The reaction Hf(OtBu)4 → Hf(OtBu)3* + OtBu* (Hf(OtBu)4 = tetrakis(tert-butoxo)hafnium) at a full inhibitor layer of acetic acid (bound by AcOH → C2H3O2* + ½ H2; 7.6 per nm²), less one molecule per cell, on clean Ru(0001) (in-plane cell area 1.57 nm²) was studied in r2SCAN+rVV10 (remark: not checked against measurements; from a constrained structure, not a true saddle), where its apparent barrier (transition state vs. separated reactants) equals 2.64 eV, its activation barrier relative to the adsorbed state equals 3.40 eV and its ΔE$_{TS}$, inhibited minus uninhibited surface, each at its best site equals 5.08 eV.
The reaction Mo(CO)6 → Mo(CO)5* + CO at a full inhibitor layer of benzotriazole (bound by benzotriazole + NH2* → C6H4N3* + NH3; 3.4 per nm²), less one molecule per cell, on a-Si$_{3}$N$_{4}$ with 4.3 NH$_{2}$/nm² and 4.3 NH/nm² (in-plane cell area 1.16 nm²) was studied in rev-vdW-DF2//r2SCAN+rVV10 (remark: not checked against measurements; its edge-sharing tetrahedra may be unusually reactive; one patch of a glass that a learned potential made; the slab has a lower form), where its apparent barrier (transition state vs. separated reactants) equals 1.09 eV, its activation barrier relative to the adsorbed state equals 1.63 eV, its ΔE$_{TS}$, inhibited minus uninhibited surface, each at its best site equals 0.43 eV, its reaction energy from the separated reactants to the adsorbed products equals 0.81 eV and its overall reaction energy, separated reactants to separated products equals 0.43 eV.
The reaction [C6H6N]* + MoCl5 → Cl* + [C6H6N]MoCl4 at a full inhibitor layer of aniline (bound by aniline + OH* → C6H6N* + H2O; 3.9 per nm²), less one molecule per cell, on a-Ta$_{2}$O$_{5}$ with a surface OH coverage of 4.7 per nm² (in-plane cell area 1.27 nm²) was studied in rev-vdW-DF2//r2SCAN+rVV10 (remark: not checked against measurements; an unconfirmed saddle; one patch of a glass that a learned potential made; the slab has a lower form), where its apparent barrier (transition state vs. separated reactants) equals -0.11 eV.
Within r2SCAN+rVV10, the reaction O-H* + Ru(cymene)(chd) → O-Ru(cymene)(chd·H)* (Ru(cymene)(chd) = (1,3-cyclohexadiene)(p-cymene)ruthenium) at a full inhibitor layer of acetic acid (bound by AcOH + OH* → C2H3O2* + H2O; 0.7 per nm²) on methyl-terminated amorphous SiO$_{2}$ with residual OH (2.8 Si-CH$_{3}$ and 1.4 OH per nm²), a model of SiOCH (in-plane cell area 1.45 nm²) (remark: not checked against measurements; from a constrained structure, not a true saddle; one patch of a glass that a learned potential made; the slab may have a lower form) is found to have an apparent barrier (transition state vs. separated reactants) of 1.16 eV, an activation barrier relative to the adsorbed state of 1.91 eV and a ΔE$_{TS}$, inhibited minus uninhibited surface, each at its best site of 1.16 eV.